Computed values

GGA-PBEsol predicts that a (100) slab of InNi2La2 (space group P4/mbm) (7.5 Å film) has a surface energy of 1.19 J/m².